compound  symmetry  system  method  N(E) within ~0.2 eV of EF [states/eV per atom]
Y3C2  R-3m  on the lattice of Y3O2  hybrid DFT (HSE06)  0.301